Computed values

| Compound | Symmetry | Case | Functional | Dilatation ΔV/V [%] |
|---|---|---|---|---|
| SnTiTe4 | P-3m1, #164 | at 6 GPa | rev-vdW-DF2 | -11.94 |